Simulation summary

Calculations on ordered Hf2TiSi1.5Ge0.5 (space group Cm) with DFT-PBEsol yield an E_f of -0.7 eV atom⁻¹.

Calculations on Sc3Pd2 (space group P4/mbm) with BLYP (remark: doubtful: it includes the strain energy of another functional's geometry) yield an E_f of -0.8 eV atom⁻¹.

Calculations on ordered Ta0.25Nb0.75O2 (space group Immm) with DFT (r2SCAN) yield an E_f of -2.8 eV atom⁻¹.

With DFT (LDA), we obtain for InAlSe2 (space group P-1) (remark: doubtful: it includes the strain energy of another functional's geometry) an E_f of -0.6 eV atom⁻¹.

With WC, we obtain for La8Co3Pd (space group R-3m) (remark: doubtful: it includes the strain energy of another functional's geometry) an E_f of -0.1 eV atom⁻¹.

With PET-OMat-S (machine-learned potential), we obtain for Au7Ag6 (space group R-3m) an E_f of 0.0 eV atom⁻¹.

With rev-vdW-DF2, we obtain for Zr3Pt2Se10 (space group C2/m) an E_f of -0.9 eV atom⁻¹.

With MS-PBEl, we obtain for ordered PdSe0.5Te1.25S0.25 (space group P1) (remark: doubtful: it includes the strain energy of another functional's geometry) an E_f of -0.2 eV atom⁻¹.